Calculated properties

At the r²SCAN+rVV10 with HSE06 band edges level, Im-3m Na(100) on R-3m CuGaO2(01-12) (remark: this method failed a lab check: a barrier's change between two metals on one substrate) shows an electron barrier height of 0.22 eV and a hole barrier height of 2.22 eV.

At the r2SCAN level, K deposited on α-Ga₂O₃(11-20) shows a γ_int of -0.66 J m⁻².

According to a dielectric-dependent hybrid + spin-orbit coupling, the SrSnO₃/CaSnO₃ heterojunction, strained to CaSnO₃ (001) has a valence-band edge of SrSnO₃ above that of CaSnO₃ of 0.010 eV, a computed energy gap of SrSnO₃ of 4.523 eV and a computed energy gap of CaSnO₃ of 4.986 eV.

At the r²SCAN+rVV10 level, perovskite YScO₃(100)/bcc W(110) (remark: carriers leaked into the film; an idealized interface; this method failed its lab check) shows a clamped-ion inverse interface capacitance of -1.8 m²/F and a clamped-ion equivalent oxide thickness change ΔEOT of -0.6 Å.

At the r2SCAN level, W-for-Ti substitution at the C49-TiSi₂(010)//Si(001) interface (1.69×10¹⁴ cm⁻²) (remark: the contact is strongly strained; an idealized interface; this method failed its lab check) shows a dopant energy at the interface minus that in bulk C49-TiSi₂ of -0.91 eV.

According to r2SCAN, substitutional Ge on the Si site at the type-A NiSi₂/Si(111) interface (1.95×10¹⁴ cm⁻²) (remark: an idealized interface; this method failed its lab check) has an energy at the Si site in bulk NiSi₂ relative to the main interface site of 0.48 eV.

According to r²SCAN with HSE06 band edges, ZrSi deposited on diamond(110) (remark: this method failed its lab check) has an electron barrier height of 4.26 eV and a hole barrier height of 1.03 eV.

According to r²SCAN+rVV10, Ni(001) on MgGa2O4(001) (spinel structure) (remark: this method failed a lab check: a work of adhesion's change between two substrates) has a work of separation W_sep of 1.26 J m⁻², a work of adhesion (limited to the metal's work of cohesion) of 1.26 J m⁻² and a contact angle θ of 125 °.